1. Au2GaTe3 [Cc], (010) surface, 6.6 Å film: r2SCAN work function Φ 5.31 eV